Rh4Zn3Sb (rhodium zinc antimonide) in I4/mmm, no. 139 by r2SCAN meta-GGA => formation energy per atom -0.51 eV atom⁻¹
Ca4Al6O12Se in I-43m by r2SCAN meta-GGA => formation energy per atom -3.23 eV atom⁻¹